[r2SCAN ΔSCF on r2SCAN+rVV10 geometries] (101) surface of α-cristobalite SiO2 bearing 2.4 trimethylsiloxy and 2.4 OH groups per square nanometer, P atom (in a molecule with no bond to the surface; bonded to 3 O and C) of intact adsorbed BuPO3H2, θ = 0.61 nm⁻² (remark: not checked against measurements; one of several forms of this termination): core-level P 2p3/2 binding-energy shift (relative to P bonded to 3 O and C in gaseous BuPO3H2) = -1.01 eV, initial-state part of the P 2p3/2 shift (relative to P bonded to 3 O and C in gaseous BuPO3H2) = -0.05 eV, final-state (screening) part of the P 2p3/2 shift (relative to P bonded to 3 O and C in gaseous BuPO3H2) = -0.96 eV